Calculated properties

## Sc4As2SbSe (space group P2/m)
r2SCAN results
density of states within about 0.2 eV of the Fermi level: 0.282 states/eV per atom